Calculated properties

We ran DFT (PBE) on In2Ga3AlSb6 in Cm (+3.6% shear strain between [010] and [100]) and found that its energy relative to the unstrained structure is 3.191 meV per atom and its shear stress τ is 0.911 GPa.
When antiperovskite Fe3NiN (+1.5% strain applied along the [110] axis) is calculated with revTPSS (remark: doubtful: it includes the strain energy of another functional's geometry), the energy relative to the unstrained structure is 1.173 meV per atom.
When Al5GaP6 in P31m (-0.8% biaxial strain in the (0001) plane) is calculated with PET-MAD-S 1.6 (machine-learned potential), the energy relative to the unstrained structure is 1.607 meV per atom and the mean biaxial stress (tension positive) is -1.574 GPa.
When ordered Zr0.25Ti0.75Si in Pm (+1.2% isotropic strain within the (100) plane) is calculated with PET-MAD-S 1.6 (machine-learned potential), the energy relative to the unstrained structure is 4.054 meV per atom and the mean biaxial stress (tension positive) is 3.391 GPa.
We ran r2SCAN meta-GGA on N4 Nb1 Ti2 V1 in Pmmm (-2% isotropic strain within the (001) plane) (remark: doubtful) and found that its energy relative to the unstrained structure is 14.74 meV per atom.
When HgZnSSe in P3m1 (-4.5% biaxial strain in the (0001) plane) is calculated with Stillinger-Weber (force field), the energy relative to the unstrained structure is 31.26 meV per atom and the mean biaxial stress (tension positive) is -4.529 GPa.
When NaAgCl2 in P4/mmm (+2.4% biaxial strain in the (110) plane) is calculated with DFT (PBE), the energy relative to the unstrained structure is 3.955 meV per atom and the mean biaxial stress (tension positive) is 1.082 GPa.
When Mg5In2 in C2/m (+2% biaxial strain in the (100) plane) is calculated with PET-MAD-S 1.6 (machine-learned potential) (remark: doubtful), the energy relative to the unstrained structure is 4.365 meV per atom and the mean biaxial stress (tension positive) is 1.494 GPa.